Calculated properties

(0001) face of ruthenium with 25% of its hcp hollows filled by oxygen in a 2×2 superstructure, surface Ru atom (bonded to H and 9 Ru, and to C of the adsorbate; 1.2 Å below the adsorbate-free surface's top heavy atom) beside reacted AlHMe2 (split into CH4Al (on O and Ru) and CH3 (on Ru)), coverage 0.99 per nm² / PBEsol ΔSCF on r2SCAN+rVV10 geometries (remark: its lab check passed, but had no case like this; other products may be lower) / binding energy E_b of the ruthenium 3d5/2 level with respect to the Fermi energy after calibration to one experimental line: 279.68 eV / ΔE_B(Ru 3d5/2) relative to the substrate line: -0.32 eV
Si(100)-(2×1), with one H on each dimer atom, band of the Si-Si stretch of Si bonded to three C and Si (mixed with the motion of the slab's own bonds; one mode per cell) at the reacting site after the step Si-H* + SiMe3Cl → Si-SiMe3* + HCl, 1.2 nm² cell / DFT (PBEsol) (remark: the product may have lower forms; less sure, as it couples to atoms that were held) / harmonic vibrational frequency: 428 cm⁻¹
the gas-phase dissociative electron attachment e⁻ + GaMe(SiMe3) → Ga(SiMe3)⁻ + CH3 / PBE0-D3(BJ)//ωB97X-D3(BJ) (remark: not checked against measurements) / 0 K thermochemical threshold energy: 1.31 eV
surface-hydroxylated (0001) α-Al2O3 (areal density of bridging OH = 15.3 nm⁻²), C atom (in CH3Al; bonded to 3 H and Al) of the adsorbed product of the step O-H* + O-AlMe2* → (O)2AlMe* + CH4 (earlier: AlMe3 monomer binds at O-H and loses Me as CH4), coverage 0.73 per nm² / PBEsol ΔSCF on r2SCAN+rVV10 geometries (remark: not checked against measurements; the product may have lower forms) / ΔE_B(C 1s) relative to gaseous Me3Al (reference C bound to 3 H and Al): -1.35 eV
InGaZnO4 in the amorphous phase, In atom (bonded to 5 O; 3.49 Å from the defect) at an O vacancy holding two H (charge +2; as one H on metal and a hydroxyl; the missing O was bonded to 3 In; nearest metals In at 2.0 Å, In at 2.1 Å, In at 2.3 Å, Zn at 3.1 Å and In at 3.2 Å) / DFT (r2SCAN) (remark: not checked against measurements; a learned potential made the glass; without the cell's charged background, about 0.2 eV higher per unit of positive charge; with the core hole its sign may differ) / In 1s binding energy shift without final-state effects, relative to the In average in the defect-free film: 0.24 eV / defect-induced initial-state shift in the In 1s binding energy of the same atom: -0.02 eV
adsorbate-free AlN(10-10), etch step *NH + HBr(g) → Br (on 1 Al) + *NH-H (HBr splitting its H-Br bond; once the site has reacted with 1 HBr), 0.93 nm² cell / r2SCAN+rVV10 / slab valence band maximum (VBM) including surface states, relative to vacuum, before reaction: -6.24 eV / E_LUMO (slab, before reaction, vs. vacuum): -3.27 eV / change in outward dipole moment per cell from the initial surface to the transition state: 0.13 e Å
C vacancy near the interface of SiO2 on the (0001) and (000-1) faces of 4H-SiC, 1.3 Å into the 4H-SiC from interface 1, the Si face, (0001), of 4H-SiC against SiO2, at a site bonded to 4 Si, Fermi level at the VBM of 4H-SiC, against graphite / HISS (remark: one site in one model; the defect moves or rebonds away from this site; not checked against measurements) / formation energy of the defect with charge q = +2: 1.24 eV / formation energy of the defect with charge q = +1: 3.01 eV
amorphous ZrB2 with one Zr atom replaced by Ir, mean over sites / DFT (r2SCAN) (remark: not checked against measurements; a learned potential made the glass; some hops don't start from their lowest state; sites were chosen for an easy hop of the host's atom) / hopping barrier to a neighbouring vacant Zr site: 1.34 eV
O vacancy with 2 of its neighboring O swapped for 2 N, near the a-Al2O3/a-In3GaZn2O8 interface, 0.4 Å into the amorphous In3GaZn2O8 from interface 1 / hybrid DFT (HSE06) (remark: one site in one model; this method missed its lab check) / Fermi-contact term A_iso for N-14, atom of highest spin density, q = +1: 29.7 MHz
metal-insulator-metal stack (monoclinic HfO2(001), Ti3AlC(001) electrodes), Ti atom (bonded to 1 O at 2.32 Å, 3 Al at 2.73 to 3.07 Å and 4 Ti at 2.89 to 3.00 Å; 2.3 Å from the defect's centre; 0.3 Å outside the electrode's outer plane) at a C vacancy (2.0 Å into the electrode from the electrode's outer plane) in a stack / r2SCAN ΔSCF (remark: atoms' shifts narrowly missed their lab check; one small model of the interface; the stack's own moments are left out) / binding energy of the titanium 2p3/2 core level from the Fermi energy, calibrated using one experimental line: 454.41 eV / Ti 2p binding energy shift with respect to the average peak position within the electrode without the defect: 0.23 eV
vacuum-separated Hf0.5Zr0.5O2 (101) slab containing 8 cation planes and constructed from the non-centrosymmetric orthorhombic structure (space group Pca2_1), polar axis c, Hf and Zr in alternate planes, with 5 H2O taken up on each face per 37 Å² cell / LDA on r2SCAN+rVV10 geometries (remark: not checked against measurements) / E_rel of the parent crystal (reference: bulk monoclinic P21/c): 43.3 meV per cation
scandium trialuminide (Al3Sc) (space group Pm-3m, No. 221), off-center P on Sc's site / RPBE + defect scattering theory (remark: not checked against measurements) / specific residual resistivity (dilute limit): 16.2 μΩ cm per at.%